Calculated properties

* tetragonal TiFe$_2$Ga (space group P4/mmm): LDA computed electronic band gap 0.00 eV
* CoNiCuAl3 (space group Pmma), 2 + 2 superlattice: SOGGA computed electronic band gap 0.00 eV
* monoclinic AgPtCu$_2$ (space group P2/c), SL with (m, n) = (2, 2): PBEsol computed electronic band gap 0.00 eV
* monoclinic Ti$_2$NbMo$_3$ (space group C2/m): r2SCAN computed electronic band gap 0.00 eV
* tetragonal Fe$_2$Co$_4$AlGa (space group P4/mmm), SL with (m, n) = (1, 1): TASK computed electronic band gap 0.00 eV
* 1T-TaS2 (space group P-3m1): r2SCAN+D3(BJ) computed electronic band gap 0.00 eV
* orthorhombic Ti$_3$Sn: HISS+SOC computed electronic band gap 0.00 eV
* LiNbO3-type MgTiO$_3$: HSE06 computed electronic band gap 5.14 eV; vs lab value: MgTiO3 (R-3): band gap = 3.7 eV (298 K)